[r²SCAN+rVV10] RbCuTeBr6 (C2, #5): electron effective mass m_n* (density of states) = 6.1 m0, 300 K effective density of conduction-band states N_C = 3.8e+20 cm⁻³, spacing of the two lowest CBs = 0.09 eV, m_h* = 13 m0, density of states effective mass of holes = 16 m0, effective density of states in the valence band at 300 K = 1.7e+21 cm⁻³
[r2SCAN meta-GGA] Cs2NaAg3F12 (R-3): electron effective mass m_n* (density of states) = 35 m0, 300 K effective density of conduction-band states N_C = 5.2e+21 cm⁻³, spacing of the two lowest CBs = 0.00 eV, m_h* = 6.0 m0, density of states effective mass of holes = 8.1 m0, effective density of states in the valence band at 300 K = 5.8e+20 cm⁻³
[r2SCAN meta-GGA] Ho2HfS5 (Pnma, #62): electron effective mass m_n* (density of states) = 0.74 m0, 300 K effective density of conduction-band states N_C = 1.6e+19 cm⁻³, spacing of the two lowest CBs = 0.37 eV, m_h* = 0.73 m0, density of states effective mass of holes = 0.70 m0, effective density of states in the valence band at 300 K = 1.5e+19 cm⁻³
[r²SCAN+U] K2CoF6 (Fm-3m): electron effective mass m_n* (density of states) = 17 m0, 300 K effective density of conduction-band states N_C = 1.8e+21 cm⁻³, CB1–CB2 separation within the CBM spin channel = 1.03 eV, spin splitting between the conduction band edges = 0.38 eV, m_h* = 14 m0, density of states effective mass of holes = 12 m0
[r2SCAN meta-GGA] SrCaCuF6 (P-31c, #163): electron effective mass m_n* (density of states) = 17 m0, 300 K effective density of conduction-band states N_C = 1.7e+21 cm⁻³, CB1–CB2 separation within the CBM spin channel = 0.00 eV, spin splitting between the conduction band edges = 3.20 eV, m_h* = 46 m0, density of states effective mass of holes = 15 m0
[r2SCAN meta-GGA] Rb2Mg3NbF12 (R-3m, #166): electron effective mass m_n* (density of states) = 31 m0, 300 K effective density of conduction-band states N_C = 4.4e+21 cm⁻³, CB1–CB2 separation within the CBM spin channel = 0.00 eV, spin splitting between the conduction band edges = 0.42 eV, density of states effective mass of holes = 23 m0, effective density of states in the valence band at 300 K = 2.8e+21 cm⁻³
[r2SCAN meta-GGA] BiAlGeO5 (C2/c, #15): electron effective mass m_n* (density of states) = 1.7 m0, 300 K effective density of conduction-band states N_C = 5.7e+19 cm⁻³, spacing of the two lowest CBs = 1.54 eV, m_h* = 1.2 m0, density of states effective mass of holes = 1.6 m0, effective density of states in the valence band at 300 K = 5e+19 cm⁻³
[r2SCAN meta-GGA] K2Rh3S4 (Fmmm, #69): electron effective mass m_n* (density of states) = 9.6 m0, 300 K effective density of conduction-band states N_C = 7.5e+20 cm⁻³, CB1–CB2 separation within the CBM spin channel = 0.09 eV, m_h* = 2.1 m0, density of states effective mass of holes = 3.5 m0, effective density of states in the valence band at 300 K = 1.6e+20 cm⁻³
[r2SCAN meta-GGA] Ba3ErNp2O9 (Cm, #8): electron effective mass m_n* (density of states) = 15 m0, 300 K effective density of conduction-band states N_C = 1.4e+21 cm⁻³, CB1–CB2 separation within the CBM spin channel = 0.01 eV, m_h* = 40 m0, density of states effective mass of holes = 12 m0, effective density of states in the valence band at 300 K = 1.1e+21 cm⁻³
[r2SCAN meta-GGA] Na2Cr2HfS6 (C2/m, #12): electron effective mass m_n* (density of states) = 6.0 m0, 300 K effective density of conduction-band states N_C = 3.7e+20 cm⁻³, CB1–CB2 separation within the CBM spin channel = 0.00 eV, m_h* = 1.4 m0, density of states effective mass of holes = 5.3 m0, effective density of states in the valence band at 300 K = 3.1e+20 cm⁻³
[r2SCAN meta-GGA] SrCaAl2Si2N6 (P1, #1): electron effective mass m_n* (density of states) = 2.4 m0, 300 K effective density of conduction-band states N_C = 9.4e+19 cm⁻³, spacing of the two lowest CBs = 0.29 eV, m_h* = 1.3 m0, density of states effective mass of holes = 2.1 m0, effective density of states in the valence band at 300 K = 7.4e+19 cm⁻³
[r²SCAN+rVV10] Cs2SeCl2F4 (I4/mmm, #139): electron effective mass m_n* (density of states) = 7.0 m0, 300 K effective density of conduction-band states N_C = 4.6e+20 cm⁻³, spacing of the two lowest CBs = 1.64 eV, m_h* = 1.1 m0, density of states effective mass of holes = 11 m0, effective density of states in the valence band at 300 K = 9.3e+20 cm⁻³
[r²SCAN+U] Rb2LiCoO4 (Fddd, #70): electron effective mass m_n* (density of states) = 9.9 m0, 300 K effective density of conduction-band states N_C = 7.8e+20 cm⁻³, CB1–CB2 separation within the CBM spin channel = 0.02 eV, m_h* = 9.0 m0, density of states effective mass of holes = 11 m0, effective density of states in the valence band at 300 K = 9e+20 cm⁻³
[r²SCAN+rVV10] NaInZrBr6 (P-31c, #163): electron effective mass m_n* (density of states) = 2.5 m0, 300 K effective density of conduction-band states N_C = 9.9e+19 cm⁻³, spacing of the two lowest CBs = 0.13 eV, m_h* = 0.65 m0, density of states effective mass of holes = 0.62 m0, effective density of states in the valence band at 300 K = 1.2e+19 cm⁻³
[r²SCAN+U] RbSrCrO4 (P2_1/m, #11): electron effective mass m_n* (density of states) = 2.8 m0, 300 K effective density of conduction-band states N_C = 1.2e+20 cm⁻³, CB1–CB2 separation within the CBM spin channel = 0.15 eV, spin splitting between the conduction band edges = 0.80 eV, m_h* = 12 m0, density of states effective mass of holes = 8.4 m0
[r²SCAN+rVV10] Tl2PdBr3F (Amm2): electron effective mass m_n* (density of states) = 1.1 m0, 300 K effective density of conduction-band states N_C = 3e+19 cm⁻³, spacing of the two lowest CBs = 2.28 eV, m_h* = 0.57 m0, density of states effective mass of holes = 0.54 m0, effective density of states in the valence band at 300 K = 9.9e+18 cm⁻³